compound	space group	functional	net magnetization [μB per atom]
ReNF	Pnma	DFT-r2SCAN	0.00